First-principles data

amorphous In-Ga oxide (In:Ga = 2:1), O atom (neighbours Ga at 1.89 Å (which has 5 O), In at 2.11 Å (4 O), In at 2.23 Å (6 O); 2.55 Å from the defect) at an O vacancy (charge +1; the missing O was bonded to 4 In; nearest metals In at 2.1 Å, In at 2.1 Å, In at 2.4 Å, In at 2.4 Å and Ga at 3.8 Å); LAK on r2SCAN geometries (remark: a learned potential made the glass; it may ionize in a larger cell); s contribution to the local spin moment in the PAW sphere 0.007 electrons; p spin population ρp inside the atom's PAW sphere 0.058 electrons
amorphous Ga2O3, Ga atom (neighbours O at 1.85, 1.88, 1.91, 1.97 and 2.02 Å; nearest metal Ga at 2.84 Å; 5.26 Å from the defect) at an O vacancy (charge +1; the missing O was bonded to 3 Ga; nearest metals Ga at 1.8 Å, Ga at 2.1 Å, Ga at 3.0 Å, Ga at 3.2 Å and Ga at 3.3 Å); r2SCAN (remark: a learned potential made the glass; this form is never the stable one in HSE06); s contribution to the local spin moment in the PAW sphere 0.001 electrons; p spin population ρp inside the atom's PAW sphere 0.002 electrons; net spin of d character in the atom's projector augmented-wave sphere 0.001 electrons
amorphous In-Zn-O with In:Zn = 1:3, In atom (neighbours O at 2.10, 2.15, 2.15, 2.16 and 2.22 Å; nearest metal Zn at 2.99 Å; 4.89 Å from the defect) at an O vacancy (charge +1; the missing O was bonded to 1 In and 3 Zn; nearest metals Zn at 2.0 Å, Zn at 2.2 Å, In at 2.4 Å, Zn at 2.8 Å and Zn at 3.4 Å); LAK on r2SCAN geometries (remark: a learned potential made the glass; it may ionize in a larger cell; this form is never the stable one in HSE06); s contribution to the local spin moment in the PAW sphere 0.002 electrons; p spin population ρp inside the atom's PAW sphere -0.001 electrons; net spin of d character in the atom's projector augmented-wave sphere 0.000 electrons
amorphous Ga-Zn-O with Ga:Zn = 1:1, Zn atom (neighbours O at 1.98, 2.00, 2.04 and 2.05 Å; H at 2.03 Å; nearest metal Ga at 2.82 Å; 1.9 Å from the defect) at an O vacancy holding one H (charge 0; as H on metal; the missing O was bonded to 2 Ga and 1 Zn; nearest metals Zn at 1.9 Å, Ga at 1.9 Å, Ga at 2.3 Å, Zn at 3.3 Å and Ga at 3.3 Å); LAK on r2SCAN geometries (remark: a learned potential made the glass; this form is never the stable one in HSE06); s contribution to the local spin moment in the PAW sphere 0.002 electrons; p spin population ρp inside the atom's PAW sphere 0.003 electrons; net spin of d character in the atom's projector augmented-wave sphere 0.004 electrons